Simulation summary

When Sc₄Ni₂RhGa [R3̄m] is calculated with r²SCAN (remark: metallic, and in good metals electrons carry most of the heat), the B/G is 2.20, the longitudinal elastic wave velocity (v_l) is 5.57 km/s, the transverse sound velocity is 2.96 km/s, the Debye sound velocity v_D is 3.31 km/s, the Debye characteristic temperature is 386 K and the amorphous limit of the lattice thermal conductivity is 0.98 W m-1 K-1. We ran r²SCAN on KAsClF₃ [P1̄] and found that its B/G is 2.12, its longitudinal elastic wave velocity (v_l) is 3.14 km/s, its transverse sound velocity is 1.69 km/s, its Debye sound velocity v_D is 1.89 km/s, its Debye characteristic temperature is 210 K and its amorphous limit of the lattice thermal conductivity is 0.51 W m-1 K-1.